Crystal & System & Method & Closest-contact distance between adsorbate H and surface C atoms not bonded to each other [Å] & Maximum change in N–H bond length upon adsorption [Å] & Largest Δr(N–N) upon adsorption [Å] \\
\hline
N2H4 adsorbed on a free sheet of graphene & coverage 0.77 per nm², intact & r2SCAN+rVV10 & 2.73 & 0.002 & 0.000 \\